{"formula": "La1 Si2 Zn3", "sg": "No. 191", "case": "started as P63/mcm", "xc": "MACE-MPA-0 (machine-learned potential)", "energy difference ΔE with respect to the P6/mmm phase [meV/atom]": 0.00}
{"formula": "bcc Zr", "xc": "MEAM (force field)", "energy difference ΔE with respect to the P6/mmm phase [meV/atom]": -156.8}